Simulation summary

HfRuNiSi₂ (space group I4̄m2), (100) surface plane, 7.6 Å thin film by r2SCAN -> density of states within about 0.2 eV of the Fermi level 0.623 states/eV per atom
Cu₂HgSiSe₂Te₂ (space group Fmm2), (110) surface plane, 14.8 Å thin film by r2SCAN+D3(BJ) -> density of states within about 0.2 eV of the Fermi level 0.552 states/eV per atom